DFT results

ordered Si0.5Ge0.5 (space group R-3m, #166), at the lattice parameters of SiSn by MACE-MPA-0 (machine-learned potential) -> G_Hill 26.55 GPa, Young's modulus (Voigt–Reuss–Hill average) 57.74 GPa, second-order elastic constant C11 78.32 GPa, second-order elastic constant C12 11.47 GPa, second-order elastic constant C13 -0.63 GPa, second-order elastic constant C33 44.45 GPa